## Cs2KHTe2O8 (C2/m, no. 12)
HSE06 hybrid DFT results
mean distance between the tellurium site and the 4 closest atoms: 1.815 Å

## LiAgHgSiTe4 (Pc, no. 7)
DFT (PBEsol) results
mean distance between the tellurium site and the 4 closest atoms: 2.703 Å